First-principles data

When an O vacancy with added 2 H near the interface of amorphous SiO2 on amorphous InGaZnO4 (6.3 Å into the amorphous InGaZnO4 from interface 2) is calculated with HSE (remark: one site in one model; the passivant doesn't stay bonded at the defect; its depth differs with its charge), the net magnetic moment (spin only) in charge state +4 is 0.00 μ_B.
When Hf on Si's site near the interface of monoclinic HfO2(001) on amorphous SiO2 (0.9 Å deep in the a-SiO2 layer measured from interface 2, bonded to 4 O) is calculated with HSE (remark: one site in one model), the net magnetic moment (spin only) in charge state 0 is 0.00 μ_B, the length of the shortest bond formed by the Hf atom, with O, charge state 0 is 1.927 Å and the IAO-based partial atomic charge on Hf at total charge 0 is 1.58 e.
When Ge on Si's site near the interface of HfO2/SiO2 on Si(001) (amorphous HfO2 side of the first SiO2/HfO2 boundary, interface 2, depth 0.2 Å, site coordinated to 4 O) is calculated with HSE (remark: one site in one model), the net magnetic moment (spin only) in charge state 0 is 0.00 μ_B, the length of the shortest bond formed by the Ge atom, with O, charge state 0 is 1.677 Å and the IAO-based partial atomic charge on Ge at total charge 0 is 1.60 e.
We ran HSE on interstitial O near the interface of Al2O3 on Al0.25Ga0.75N(0001) (4.8 Å into the Al0.25Ga0.75N from interface 1, the Ga face, (0001), of Al0.25Ga0.75N against Al2O3, bonded to 2 Al + 2 Ga at charge +2, bonded to 3 Al at charge -2) (remark: one site in one model; the defect moves or rebonds away from this site) and found that its net magnetic moment (spin only) in charge state -1 is 1 μ_B, its length of the shortest bond formed by the O atom, with Al, charge state -1 is 1.731 Å, its IAO-based partial atomic charge on O at total charge -1 is -0.81 e and its largest atomic Hirshfeld spin population, on N, charge state -1 is 0.52 μ_B.
We ran HSE on the C vacancy (V_C) near the SiO2/4H-SiC(1-100) interface (4H-SiC region, 1.2 Å from interface no. 2, 4 Si in the site's first coordination shell) (remark: one site in one model) and found that its net magnetic moment (spin only) in charge state +1 is 1 μ_B, its d_min(Si–Si) across the vacancy, q = +1 is 3.04 Å and its largest atomic Hirshfeld spin population, on Si, charge state +1 is 0.64 μ_B.
We ran HSE on an O-vacancy–2H complex near the interface of an Al2O3 overlayer on GaN(0001) (interface 1 between GaN (Ga face, (0001)) and amorphous Al2O3, 1.1 Å into the Al2O3) (remark: one site in one model; the passivant doesn't stay bonded at the defect) and found that its net magnetic moment (spin only) in charge state +4 is 0.00 μ_B.
When an O monovacancy near the interface of ZnO(11-20) capped with amorphous Al2O3 (4.2 Å deep in the a-Al2O3 layer measured from interface 2, bonded to 3 Al) is calculated with HSE (remark: one site in one model), the net magnetic moment (spin only) in charge state 0 is 0.00 μ_B and the d_min(Al–Al) across the vacancy, q = 0 is 2.88 Å.
When a Si dangling bond (backed by three Si, a centre of the Pb family) with added O near the interface of SiO2 on Si0.75Ge0.25(110) strained to Si (0.8 Å into the Si0.75Ge0.25 from interface 2) is calculated with HSE (remark: one site in one model; the passivant also bonds to other atoms; the defect moves or rebonds away from this site), the net magnetic moment (spin only) in charge state 0 is 1 μ_B, the length of the shortest bond formed by the O atom, with Si, charge state 0 is 1.621 Å, the IAO-based partial atomic charge on O at total charge 0 is -0.88 e and the largest atomic Hirshfeld spin population, on Si, charge state 0 is 0.52 μ_B.
We ran HSE on a Si vacancy near the interface of nitrided SiO2 on Si(110) (2.7 Å into the Si from interface 1, Si coordination 4) (remark: one site in one model) and found that its net magnetic moment (spin only) in charge state -1 is 1 μ_B, its d_min(Si–Si) across the vacancy, q = -1 is 2.60 Å and its largest atomic Hirshfeld spin population, on Si, charge state -1 is 0.22 μ_B.
We ran HSE on In on Al's site near the interface of amorphous Al2O3 on bixbyite In2O3(001) (1.4 Å into the amorphous Al2O3 from interface 1, at a site bonded to 4 O) (remark: one site in one model) and found that its net magnetic moment (spin only) in charge state 0 is 0.00 μ_B, its length of the shortest bond formed by the In atom, with O, charge state 0 is 1.998 Å and its IAO-based partial atomic charge on In at total charge 0 is 1.27 e.
We ran HSE on an O vacancy with 2 N in place of 2 O beside it near the interface of HfO2 on Si(001) (in amorphous HfO2, 0.3 Å from interface 1, where the upper (001) face of Si meets HfO2) (remark: one site in one model; its rebonding leaves an atom further out short of a bond) and found that its net magnetic moment (spin only) in charge state -2 is 0.00 μ_B.
When V_O near the GeO2/Ge(111) interface (0.6 Å deep in the a-GeO2 layer measured from interface 1, bonded to 2 Ge) is calculated with HSE (remark: one site in one model), the net magnetic moment (spin only) in charge state +2 is 0.00 μ_B and the d_min(Ge–Ge) across the vacancy, q = +2 is 5.06 Å.
We ran r2SCAN+rVV10 on one H2 molecule on free-standing graphene with a trivacancy (dissociative chemisorption state) (remark: bonds of the sheet break open; one such state, which may not be the lowest) and found that its net magnetic moment is 2 μ_B.
When a V_O–NH complex near the a-SiO2/β-Ga2O3(-201) interface (1.0 Å into β-Ga2O3 from interface 1) is calculated with HSE (remark: one site in one model; the passivant doesn't stay bonded at the defect), the net magnetic moment (spin only) in charge state +1 is 1 μ_B and the largest atomic Hirshfeld spin population, on N, charge state +1 is 0.73 μ_B.
We ran HSE on S on N's site with added H near the interface of SiO2 on the polar faces of GaN (3.9 Å into the GaN from its (0001) gallium-face interface with SiO2 (interface 1)) (remark: one site in one model) and found that its net magnetic moment (spin only) in charge state 0 is 0.00 μ_B.
When a Ga vacancy near the interface of HfO2 on GaN(0001) (6.1 Å into the GaN from interface 1, the Ga face, (0001), of GaN against HfO2, at a site bonded to 4 N) is calculated with HSE (remark: one site in one model; the defect moves or rebonds away from this site), the net magnetic moment (spin only) in charge state +2 is 1 μ_B, the d_min(N–N) across the vacancy, q = +2 is 1.43 Å and the largest atomic Hirshfeld spin population, on N, charge state +2 is 0.59 μ_B.